DFT results

With HSE06 ΔSCF on r²SCAN+rVV10 geometries, we obtain for a surface Zn atom (bonded to 3 O, and to N of the adsorbate; 1.4 Å below the adsorbate-free surface's top heavy atom) beside intact adsorbed Ta(NMe2)5 on clean surface of InGaZnO4 in the amorphous phase (coverage 0.86 × 10¹⁴ cm⁻²) (remark: its lab check passed, but had no case like this; one small patch, and a learned potential made the glass; partly dissociated, with a bond stretched by over 18%; at best metastable, as a reacted form is lower; a bond of the surface opens) a zinc 2p3/2 core-electron binding energy shift (ΔCEBE) from the same level in the substrate of -0.32 eV.

Calculations on a surface Zn atom (bonded to 3 O, and to Cl of the adsorbate; 1.3 Å below the adsorbate-free surface's top heavy atom) beside reacted SiMe3Cl (split into C3H9Si (on O) and Cl (on Zn)) on hydroxylated wurtzite ZnO(0001) (5.6 bridging OH/nm²) (coverage 0.92 × 10¹⁴ cm⁻²) with HSE06 ΔSCF on r²SCAN+rVV10 geometries (remark: its lab check passed, but had no case like this; the slab has an unscreened polarization field; the slab's own field lowers the top's lines by roughly 0.2 eV against the substrate's; other products may be lower) yield a zinc 2p3/2 core-electron binding energy shift (ΔCEBE) from the same level in the substrate of 0.41 eV.